Computed values

Compound & Space group & System & Method & Remark & Result & measured \\
\hline
tetragonal β-Bi2O3 & - & wavelength: 355, thickness: 2000, diameter: 50, bias: 3, gap: HSE06, bands: semilocal & HSE06, with r²SCAN's spin-orbit correction & - & calculated bandgap of the photodiode absorber 2.51 eV & - \\
monoclinic CrNdOSe2 & C2/m & - & DFT-HSE06 & 4f levels left out & calculated band gap 0.25 eV & - \\
D019 InTi3 & - & - & r²SCAN, from the Fermi surface & - & average plasma frequency ωp 2.18 eV & - \\
cubic YAs & F-43m & - & DFT-r2SCAN & - & formation energy from the elements -1.26 eV per atom & YAs (NaCl structure, Fm-3m): formation enthalpy = -77.4 kcal/mol, or -1.68 eV/atom \\